First-principles data

r2SCAN gives Au migration along the Ti-terminated Rh(111)/TiN(111) coincidence interface (16:13 lattice match, 13.9° rotation, strains of -0.4% and -0.4% in TiN) (remark: this method missed its lab check; an idealized interface; metastable, as the host can rebuild around the defect) an excess energy of the Au_Rh–V_Rh defect complex over the most favorable Au state there of 1.29 eV.